Calculated properties

Q: What does r²SCAN+rVV10 give for HfCuCsTeSe2 (P21/m)?
A: The average Bader charge of Cs is 0.78 e, the average Bader charge of Cu is 0.30 e, the average Bader charge of Hf is 2.00 e, the average Bader charge of Te is -0.93 e and the average Bader charge of Se is -1.07 e.